Sn at an Mo site in a-MoN (mean over sites) was studied in PBEsol on r2SCAN geometries (remark: not checked against measurements; a learned potential made the glass; other atoms move most in some hops; sites were chosen for an easy hop of the host's atom), where its activation barrier for a jump into an adjacent vacant Mo site equals 0.61 eV.